Calculated properties

o-Hf0.5Zr0.5O2(100)/a-SiO2 heterostructure, Hf atom (bonded to 6 O at 2.00 to 2.70 Å and 1 H at 2.00 Å; bonded to the added H; 0.8 Å into the orthorhombic Hf0.5Zr0.5O2 from the interface) at an O vacancy with added H (charge 0; spin moment 1 μB; 0.7 Å into the orthorhombic Hf0.5Zr0.5O2 from the interface) in a stack / DFT-HSE06 (remark: one small model of the interface; the alloy is an ordered stand-in) / IAO partial charge on Hf in the ground state: 1.57 e
monoclinic HfO2(001) on amorphous SiO2, Hf atom (bonded to 6 O at 2.07 to 2.37 Å; 2.0 Å from the defect's centre; 4.2 Å into the monoclinic HfO2 from the interface) at an O vacancy (charge -2; 5.9 Å into the monoclinic HfO2 from the interface) in a stack / DFT-HSE06 (remark: one small model of the interface) / IAO partial charge on Hf in the ground state: 1.05 e